compound	case	functional	remark	result
interstitial O near the interface of amorphous HfO2 on amorphous In3GaZn2O8	2.8 Å into the amorphous HfO2 from interface 1, bonded to 3 Hf + 1 O at charge +2, bonded to 3 Hf at charge -2	TASK	one site in one model; a metastable level in HSE06; the glass itself may hold the carrier; the defect moves or rebonds away from this site; the same calculation in HSE06 missed its lab check	0/-1 trap level above the valence band edge of amorphous In3GaZn2O8 0.41 eV
oxygen-vacancy–nitrogen complex near the interface of an amorphous Al2O3 film on amorphous In3GaZn2O8	a-In3GaZn2O8 side of interface 2, d = 6.7 Å	TASK	one site in one model; a metastable level in HSE06; the glass itself may hold the carrier; includes a wider rearrangement of the stack; an unsure charge correction; the same calculation in HSE06 missed its lab check	+4/+3 trap level above the valence band edge of amorphous In3GaZn2O8 0.80 eV